Calculated properties

AM05 run on CaO2 (C2/c) finished: total-energy difference E − E_Immm = -17.60 meV atom⁻¹